compound & functional & remark & site-to-nucleus distance of the largest interstitial site [Å] \\
\hline
the (312) twin boundary in β-Sn & r²SCAN & r2SCAN puts another bulk phase lower; may depend on the cell's size & 2.71 \\
intrinsic stacking fault on (1 1 1) with displacement vector 1/6[1 1 -2] in fcc Al & r²SCAN & - & 2.00 \\